First-principles data

## InGaZnO4 in the amorphous state, O atom (bonded to 2 In and 1 Ga; 3.98 Å from the defect) at an O vacancy (charge 0; the missing O was bonded to 1 In, 1 Ga and 2 Zn; nearest metals In at 1.7 Å, Ga at 1.7 Å, Zn at 2.4 Å, Zn at 2.8 Å and In at 3.6 Å)
LAK on r2SCAN geometries results
remark: such values missed their lab check; a learned potential made the glass
NQCC C_Q for ¹⁷O: 4.31 MHz